Computed values

Calculations on a superlattice of alternating (111) layers of perovskite CaTiO3 and CaHfO3 (alternating layers 2 and 2 cation planes thick, mechanically free) with LDA (remark: not checked against measurements) yield a formation energy relative to 0.5 perovskite CaTiO3 + 0.5 perovskite CaHfO3 of 68.4 meV per formula unit.